Task: estimate the DFT-r2SCAN result for CoGeO4 (I41md).
Answer: cell volume per atom 8.9 Å3/atom

Q: What does r2SCAN+rVV10 give for InSbTe3 (Pnma)?
A: The ΔEf is -0.24 eV atom⁻¹.

Task: estimate the DFT-r2SCAN result for ScCo2 (P6_3/mmc) (no spin).
Answer: rigidity modulus 76.9 GPa and Young's modulus 201 GPa

Q: What does r2SCAN+rVV10 give for Al23O7 (P3m1)?
A: The mean specific surface energy of the Wulff polyhedron is 0.75 J m-2, the area fraction of the dominant facet family in the Wulff shape is 63 %, the equilibrium morphology flatness is 3.2, the degree of elongation of the equilibrium particle shape is 1, the particle sphericity from the Wulff construction is 0.71 and the formation energy at a particle size of 5 nm is -1.111 eV atom⁻¹.

Q: What does DFT-r2SCAN give for Zr4Nb4Si8Sb4Se3S (P4mm)?
A: The rigidity modulus is 68 GPa and the Young's modulus is 164 GPa.

Q: What does DFT-r2SCAN give for the HfCuAu(111) surface (P4/nmm)?
A: The γ_surf is 1.58 J m-2.

Task: estimate the DFT-r2SCAN result for the Ti2Re(21-30) surface (P-3m1).
Answer: γ_surf 2.62 J m-2

Task: estimate the DFT-r2SCAN result for the TlAlAs2(100) surface (I-42d).
Answer: γ_surf 0.59 J m-2

Task: estimate the r2SCAN+rVV10 result for Zn3WO6 (Pa-3).
Answer: ΔEf -1.90 eV atom⁻¹

Task: estimate the BEEF-vdW, on RPBE's structures result for the CoNi3(0001) surface (R-3m) (slab: large).
Answer: E_ads(O) from BEEF-vdW 0.31 eV

Task: estimate the DFT-r2SCAN result for Zr2GeN (P6_3/mmc) (rich: N).
Answer: surface energy γ of the lowest-energy face in its most stable termination at the nitrogen-rich limit 1.40 J m-2

Task: estimate the DFT-r2SCAN result for the Gd3O4(01-12) surface (P-3m1).
Answer: γ_surf 0.99 J m-2